DFT results

formula	symmetry	system	functional	remark	ω_max(Γ) [cm⁻¹]
B11 TiAg	P4/nmm	+2.4% [110] uniaxial strain	EAM (force field)	without LO-TO splitting	258
rhombohedral Bi1 Lu2 O6 Sc1	R3	-	MACE-MPA-0+D3(BJ) (machine-learned potential)	without LO-TO splitting	600
orthorhombic La4 O4 Se3	Amm2	(010) in-plane biaxial strain of -2.4%	PBEsol	without LO-TO splitting	490
monoclinic S6 Sn1 Zr2	C2/m	-	r2SCAN+rVV10	without LO-TO splitting	339